Calculated properties

compound  theory  remark  Em(Ga_Cu–V_Cu) along [001] [eV]  Em(Ga_Cu–V_Cu) along [1-30] [eV]  diffusion barrier of the Ga interstitial or interstitialcy along [001] [eV]  diffusion barrier of the Ga interstitial or interstitialcy along [1-30] [eV]
Ga diffusion along the Σ5(310)[001] STGB in fcc Cu  DFT-PBEsol  the same calculation in r2SCAN missed its lab check  0.68  0.80  0.46  0.72